Calculated properties

Crystal & Space group & Case & Theory & Remark & Result & observed \\
\hline
B1 scandium monoselenide & - & -1% isotropic strain within the (001) plane & MS1 & - & mean density of states in a window of roughly ±0.2 eV centred on EF 0.578 states/eV per atom; average electron speed at the Fermi level 6.911 10⁵ m/s; total energy per atom referenced to zero strain 3.955 meV per atom; average in-plane stress (tensile positive) -2.442 GPa & - \\
Sr2RuGaO6 & Fm-3m, #225 & - & GGA-PBEsol & not the ground state & lowest optical phonon frequency at Γ (imaginary shown as negative) -133.3 cm^-1 & - \\
Al4PAs2Sb & I-42m, #121 & +1% [100] uniaxial strain & PET-OMat-S (machine-learned potential) & - & volume per atom 24.4 Å³ per atom & - \\
CrCo2 & Immm, #71 & - & GGA-PBEsol & - & lowest optical phonon frequency at Γ (imaginary shown as negative) 180.9 cm^-1 & - \\
HfNbC2 & R-3m, #166 & - & HSEsol & - & mean density of states in a window of roughly ±0.2 eV centred on EF 0.268 states/eV per atom; average electron speed at the Fermi level 7.557 10⁵ m/s & - \\
Mg3Te2S & Cc, #9 & -1.5% isotropic strain within the (001) plane & GGA-PBEsol & - & static dielectric constant 7.8 & - \\
Ti2GaC & R-3m, #166 & - & PBEsol+DMFT & - & max. long-lived d moment (PM state) 0.000 Bohr magnetons; largest instantaneous d-electron local moment 1.546 Bohr magnetons; quasiparticle mass enhancement 1.099 & - \\
InAl4N2As3 & R3m, #160 & - & PET-OMat-S (machine-learned potential) & - & volume per atom 19.0 Å³ per atom & - \\
Sr2EuAl & P4mm & - & GGA-PBEsol & - & net magnetization 1.82 μB/atom & - \\
BaSr2Cd2O5 & C2/m, #12 & - & PBEsol+D3 & doubtful: it includes the strain energy of another functional's geometry & enthalpy of formation -2.07 eV atom⁻¹ & - \\
Nb3Ru4Cu & I4/mmm, #139 & - & LDA & - & mean density of states in a window of roughly ±0.2 eV centred on EF 0.372 states/eV per atom & - \\
Y2AlN3 & Immm & +2.4% biaxial strain in the (010) plane, other dimensions held & r²SCAN & - & mean nearest-neighbour (NN) spacing 2.284 Å; shortest N–neighbor distance in the first coordination shell 2.230 Å; longest N–neighbour distance in the first coordination sphere 2.509 Å & - \\
KRbNa2S2 & P4mm, #99 & - & MS2 & doubtful & directional harmonic mean hole mass ⟨1/mh*⟩⁻¹ 1.544 m0 & - \\
InGa3Al4N8 & P3m1 & - & PET-MAD-S 1.6 (machine-learned potential) & - & direction-averaged lattice contribution to the thermal conductivity at 300 K 95.72 W/mK; lattice contribution to the thermal conductivity normal to the c axis at 300 K 122.3 W/mK; κph ∥ c at 300 K 42.66 W/mK; direction-averaged lattice contribution to the thermal conductivity at 300 K with every element isotopically pure 99.96 W/mK & - \\
Mo2SSe2Te & Pm, #6 & ε_biax = +2% in the (001) plane, all other strains zero & SevenNet-l3i5+D3(BJ) (machine-learned potential) & without LO-TO splitting & ω_max(Γ) 357 cm^-1 & - \\
IrGe2 & Pnnm, #58 & - & GGA-PBEsol & - & mean density of states in a window of roughly ±0.2 eV centred on EF 0.413 states/eV per atom & - \\
CsHF & C2/m & - & r²SCAN & doubtful & calculated band gap 6.26 eV & - \\
TiNbRh4Al2 & Pmm2 & on the lattice of TiNbCo4Al2 & r²SCAN & - & ρ(300 K) 52.5 μΩ cm & - \\
RbLiZnS2 & C2/c, #15 & ε_biax = +4.5% in the (100) plane, all other strains zero & r²SCAN+D4 & - & average high-frequency dielectric constant 3.920; n∞ (orientational average) 1.980 & - \\
CaMgZnAl & F-43m, #216 & at p = 6 GPa & r²SCAN & without LO-TO splitting & ω_max(Γ) 298 cm^-1 & - \\
Ag4HF3 & Pm-3m, #221 & - & MN15-L & - & calculated direct gap Eg,dir 1.200 eV & - \\
CuBiOTe & P4/nmm, #129 & -0.75% [100] uniaxial strain & v2-sregTM & - & calculated band gap 0.00 eV & unstrained CuBiOTe (P4/nmm): optical gap = 0.4 eV (optical absorption) \\
LiTlGeF6 & P312, #149 & - & PET-MAD-S 1.6 (machine-learned potential) & - & volume per atom 15.5 Å³ per atom & - \\
In2Al3P2As3 & R3m, #160 & - & rSCAN & - & volume per atom 23.9 Å³ per atom & - \\